tantalum disulfide [P6_3mc, #186]; vdW-DF3-opt2; net moment: 0.0 μB/atom
(112) Cu3SiTe4 surface [I-42m, #121]; r2SCAN+rVV10; surface energy: 0.6 J/m2
lead bromochloride [Pnma, #62]; HSE06, with r2SCAN's spin-orbit correction; calculated band gap in the photodiode: 3.64 eV
TiTaN [P3m1, #156]; r2SCAN; volume: 13 Å³/atom
Rb2Te3 [Pnma, #62]; AMSET without the carriers' screening of phonons (r2SCAN's bands fitted to HSE06's, with spin-orbit coupling); mobility of electrons at 600 K by AMSET: 7 cm²/(V s); peak power factor with electrons at 600 K by AMSET: 11.1 μW/(cm K²); Seebeck coefficient with 10¹⁹ electrons per cm³ at 600 K by AMSET: -481 μV/K; peak figure of merit with electrons at 600 K for an assumed lattice: 0.52; mobility of electrons at 600 K by AMSET along the second-best axis: 3 cm²/(V s); rate at which polar phonons scatter electrons in the pure crystal at 600 K: 380.2 per ps
NaAu4Ga2 [P2_1/c, #14]; r2SCAN; density: 12.31 g/cm³; energy above competing phases: -6 meV/atom; cohesive energy: 3.22 eV/atom; states at Fermi level: 0.20 per eV per atom
CoZn3 [I4/mmm]; r2SCAN; bulk modulus: 131 GPa
barium zirconium borate [R-3c, #167]; Boltzmann equation in the hybrid HSE06; share of the lattice thermal conductivity that is tunnelling between modes at 300 K by the Boltzmann equation in HSE06: 17.31 %; ratio of the best direction's lattice thermal conductivity to the worst's at 300 K by the Boltzmann equation in HSE06: 1.30; lattice thermal conductivity in its worst direction at 300 K by the Boltzmann equation in HSE06: 1.88 W/(m K); mean width of the phonons, as a share of their frequency, at 300 K by the Boltzmann equation in HSE06: 3.47 %; mean lattice thermal conductivity at 300 K by the Boltzmann equation in HSE06: 2.25 W/(m K); mean lattice thermal conductivity in HSE06 at 300 K in grains of 20 nm: 1.53 W/(m K)
pyrochlore scandium pyrogermanate; r2SCAN0; volume: 10 Å³/atom
MgBeO2 [I-42d, #122]; r2SCAN; energy of formation: -2.8 eV/atom
RbAg3Al2 [Cmcm]; r2SCAN; density: 5.57 g/cm³; energy above competing phases: -25 meV/atom; cohesive energy: 2.86 eV/atom; states at Fermi level: 0.26 per eV per atom
LiPrGe [P4/nmm, #129]; r2SCAN; volume: 22 Å³/atom
ZnPdF6 [R-3, #148]; AMSET without the carriers' screening of phonons (r2SCAN's bands fitted to HSE06's, with spin-orbit coupling); share of polar phonons in the pure crystal's scattering of electrons at 900 K: 94 %; ratio of the best axis's peak power factor with electrons at 900 K by AMSET to the worst axis's at that doping: 2.4; peak power factor with electrons at 900 K by AMSET along the best axis: 3.5 μW/(cm K²); conductivity with 10¹⁹ electrons per cm³ at 900 K by AMSET: 0.00 S/cm; mobility with 10¹⁹ electrons per cm³ at 900 K by AMSET: 0.0 cm²/(V s)
KTa3O8 [P2_1/c, #14], temperature: 300, mass of: K, mass: 23.0; Boltzmann equation in r2SCAN, with K's mass set to 23; share of the lattice thermal conductivity that is tunnelling between modes at 300 K by the Boltzmann equation in r2SCAN, with one element's mass changed: 26.73 %; share of the heat-carrying phonons' scattering that is by four-phonon collisions at 300 K by the Boltzmann equation in r2SCAN, with one element's mass changed: 8.6 %; free path beyond which half of the heat is carried at 300 K by the Boltzmann equation in r2SCAN, with one element's mass changed: 17.5 nm; lattice thermal conductivity along a at 300 K by the Boltzmann equation in r2SCAN, with one element's mass changed: 1.63 W/(m K); lattice thermal conductivity along b at 300 K by the Boltzmann equation in r2SCAN, with one element's mass changed: 3.28 W/(m K); lattice thermal conductivity along c at 300 K by the Boltzmann equation in r2SCAN, with one element's mass changed: 1.49 W/(m K)
CaSn(BO3)2 [R-3, #148]; Boltzmann equation in the hybrid HSE06; share of the lattice thermal conductivity that is tunnelling between modes at 300 K by the Boltzmann equation in HSE06: 2.25 %; ratio of the best direction's lattice thermal conductivity to the worst's at 300 K by the Boltzmann equation in HSE06: 1.76; lattice thermal conductivity in HSE06 at 300 K in the worst direction: 7.21 W/(m K); mean width of the phonons, as a share of their frequency, at 300 K by the Boltzmann equation in HSE06: 1.24 %; mean lattice thermal conductivity at 300 K by the Boltzmann equation in HSE06: 10.84 W/(m K)
corundum-type Mg4Nb2O9; Meep, on r2SCAN with the gap of HSE06; efficiency of a flat lens's zone at 633 nm: 25 %
Ba2CuSn3 [Fmmm], (010) surface; r2SCAN; work function: 1.2 eV
Ge4Te3S [Pmn21]; r2SCAN+rVV10; density: 5.68 g/cm³; energy above competing phases: 73 meV/atom; cohesive energy: 3.39 eV/atom
(101) PrAg2Si2 surface [I4/mmm, #139]; r2SCAN; work function: 2.7 eV
cotunnite-type strontium hydride; r2SCAN's bands fitted to HSE06's (with spin-orbit coupling); band gap of the bands used, in HSE06 with spin-orbit coupling: 4.12 eV
CdBeS2 [I-42d, #122], carriers: holes, per-atom: 0.1; r2SCAN; superconducting temperature with 0.1 holes per atom in r2SCAN: 1.7 K; superconducting temperature by anisotropic theory with 0.1 holes per atom in r2SCAN: 2.2 K; electron-phonon coupling λ with 0.1 holes per atom in r2SCAN: 0.46; logarithmic mean energy of the phonons that couple with 0.1 holes per atom in r2SCAN: 22.2 meV
(110) Ga2GeTe surface [I-42d, #122]; PBEsol; surface energy: 0.6 J/m2
Ba2MnTiO5 [Ima2, #46]; r2SCAN+U, with HSE06's ε∞; highest vibration at Γ, with the longitudinal shift: 738 cm⁻¹; largest principal refractive index: 2.23
AlVO3 [R-3, #148]; Boltzmann equation in the hybrid HSE06 (remark: without scattering by spins); ratio of the best direction's lattice thermal conductivity to the worst's at 300 K by the Boltzmann equation in HSE06: 1.08; lattice thermal conductivity in its worst direction at 300 K by the Boltzmann equation in HSE06: 21.02 W/(m K); mean lattice thermal conductivity in HSE06 at 300 K: 21.6 W/(m K)